RPBE run on lone Ir adatom at a step of Pt(100) whose edge runs along a close-packed row (remark: the adatom is metastable, as it's lower once it enters or rearranges the surface; functionals disagree on its spin) finished: E_step − E_terrace (adatom at the lower step edge) = -0.195 eV